Calculated properties

a near-interfacial H_i defect in a heterostructure of HfO$_2$/SiO$_2$ on Si$_{0.75}$Ge$_{0.25}$(001) epitaxially strained to Si (0.6 Å into the Si0.75Ge0.25 from interface 1, the upper (001) face of Si0.75Ge0.25 against SiO2, bonded to 2 Si at charge +1, bonded to 1 Si at charge -1) was studied in hybrid DFT (HSE06) (remark: one site in one model), where its spin-only total magnetic moment of the supercell, charge state 0 equals 1 μ_B, its shortest interatomic distance from the H atom to a bonded neighbour, Si, charge state 0 equals 1.498 Å, its IAO charge on the hydrogen atom (q = 0) equals -0.16 e and its maximum Hirshfeld spin moment on a single atom (Si), charge state 0 equals 0.43 μ_B.

Within r2SCAN+rVV10, a 4-atom Co cluster on hydroxylated monoclinic HfO2(-111), with 2.3 terminal OH and 2.3 bridging OH per nm² (lowest flat-lying form) is found to have a shortest Co-Co distance in the cluster of 2.22 Å, a nearest-neighbor distance to a surface O atom of 1.97 Å, a net Bader charge of the cluster of 0.50 e, a sum of the Hirshfeld spin moments of the cluster atoms of 8.1 μ_B and an adhesion energy from a single-point free-cluster reference at the supported geometry (positive if bound) of 5.96 eV.

Within r2SCAN+rVV10//rev-vdW-DF2, the reaction Co(tmeda)Cl2* → Co(tmeda)Cl* + Cl* on Co(0001) (tmeda: tetramethylethylenediamine) (remark: the same calculation in rev-vdW-DF2 missed its lab check; the path may not begin at the reactant's pose; it probably has a faster way to split; no saddle was found on the path; further bonds break past the saddle) is found to have an E$_a$,app along the proposed path (gas-phase reactant as reference) of -3.11 eV.

A Zn atom (bonded to 4 O; 3.06 Å from the defect) at interstitial H (charge +1; as a hydroxyl; nearest metals Zn at 2.4 Å, Zn at 2.6 Å, Zn at 3.1 Å, Ga at 3.1 Å and Zn at 3.1 Å) in amorphous GaZnO_x (Ga/Zn = 1/5) was studied in LAK on r2SCAN geometries (remark: such values missed their lab check; a learned potential made the glass), where its ⁶⁷Zn quadrupolar coupling constant C_Q equals 15.9 MHz.

Within r2SCAN+rVV10, a C atom (bonded to H and 2 C; C-C 1.41 Å; one of 4 alike) of intact adsorbed aniline on AlN (0001) face with adsorbed fluorine (F/top-layer Al atomic ratio = 0.75) (at a coverage of 1.00/nm²) (remark: the slab has an unscreened polarization field; a bond of the surface opens) is found to have an interatomic distance between bonded C and H atoms of 1.09 Å and a vertical offset Δz from the highest non-H atom of the pre-adsorption surface of 0.6 Å.

Within DFT (r2SCAN), the RuTi (1 0 0) surface in Pm$\bar{3}$m (slab thickness 15.3 Å, surface cell 1×1, ions relaxed, plane spacing d = 1.53 Å at the cut, as-cut terminations Ti and Ru, Ti side, Ru atom at depth 1.42 Å (outermost atom at 0)) (remark: r2SCAN probably overstates the clean faces' magnetism) is found to have an outward relaxation relative to the bulk-terminated position of 0.06 Å, a lateral atomic relaxation from the bulk-truncated position of 0.00 Å, a net Bader charge of -1.66 e, a shortest ruthenium-titanium distance of 2.591 Å and an atomic magnetic moment of 0.14 μ_B.

Within ωB97M-V/SMD//B3LYP-D4, attack by H$_2$O$_2$, with retention of its O–O bond, that ruptures the Ge–O bond of a Ge(OGeH$_3$)(OH)$_2$-OGeH$_3$ cluster representing GeO$_2$ in aqueous medium (associative pathway, 3 additional explicit waters, etchant concentration 1 mol/L) (remark: this method missed its lab check) is found to have a Gibbs energy of activation for TS1 measured from the separated reactants (Ge-O formation and H transfer, 25 °C) of 58.1 kJ/mol, a ΔG(INT1, adduct) at 25 °C relative to separated reactants of 52.4 kJ/mol, a ΔG of TS2 vs. separated reactants (H transfer, 25 °C) of 57.4 kJ/mol and a Gibbs energy ΔG of the Ge–O bond-breaking transition state TS3 at 25 °C referenced to infinitely separated reactants of 46.3 kJ/mol.

A surface Ga atom (bonded to 3 O, and to O of the adsorbate; 0.4 Å below the adsorbate-free surface's top heavy atom) beside intact adsorbed acetic acid on bare β-Ga$_2$O$_3$ (010) surface (at a coverage of 0.73/nm²) was studied in PBEsol ΔSCF on r2SCAN+rVV10 geometries (remark: its lab check passed, but had no case like this; the surface is metastable, as it has a lower form; at best metastable, as a reacted form is lower; a bond of the surface opens), where its Ga 2p3/2 relative binding energy (substrate line set to zero) equals 0.26 eV.

An O atom (bonded to 3 Ga at 1.86 to 2.07 Å) in amorphous In-Ga oxide (In:Ga = 2:1) (defect-free, quenched sample 5) was studied in DFT (r2SCAN) (remark: such values missed their lab check; a learned potential made the glass), where its ¹⁷O quadrupole coupling C_Q (eQV_zz/h) equals -4.16 MHz and its quadrupolar asymmetry parameter η$_Q$ equals 0.51.

A substitutional antimony impurity at the silicon site in sinoite (Si$_2$N$_2$O) (spin state with total moment 0 μB for defect charge +1 and 1 μB for defect charge 0) was studied in hybrid DFT (HSE06) (remark: such values missed their lab check), where its structural relaxation energy of the q = +1 state from the atomic positions of the q = 0 state equals 1.76 eV, its Huang–Rhys factor S for relaxation in charge state +1 from the geometry of charge state 0 equals 58, its 1D effective phonon energy ħΩ, charge +1, +1/0 CCD equals 27 meV, its structural relaxation energy of the q = 0 state from the atomic positions of the q = +1 state equals 1.70 eV, its Huang–Rhys factor S for relaxation in charge state 0 from the geometry of charge state +1 equals 47 and its 1D effective phonon energy ħΩ, charge 0, +1/0 CCD equals 32 meV.

Within hybrid DFT (HSE06), a substitutional lanthanum impurity at the magnesium site in MgZnO$_2$ in Pmc2$_1$ (ordered compound, μ$_i$ set to the pure elements) (remark: a hybrid suits this metal reservoir poorly; not checked against measurements) is found to have a formation energy with the Fermi level at midgap of -1.54 eV, a q minimizing the formation energy E$_f$(q) at E$_F$ = E$_g$/2 above the VBM of 1 e and an E$_f$(q = +1, E$_F$ = E$_{VBM}$) of -3.47 eV.

Within r2SCAN ΔSCF on r2SCAN+rVV10 geometries, a C atom (bonded to 3 H and C) of intact adsorbed EtSH on wurtzite ZnO(10$\bar{1}$0) face after fluorination to 11.9 F atoms per nm² (at a coverage of 0.75/nm²) (remark: not checked against measurements; the surface is metastable, as it has a lower form; a bond of the surface opens) is found to have a C 1s core-level shift (CLS) with respect to carbon bonded to 3 H and one C in the free ethanethiol molecule of 0.52 eV, an initial-state part of the C 1s shift (relative to C bonded to 3 H and C in gaseous EtSH) of 1.43 eV and a final-state (screening) part of the C 1s shift (relative to C bonded to 3 H and C in gaseous EtSH) of -0.91 eV.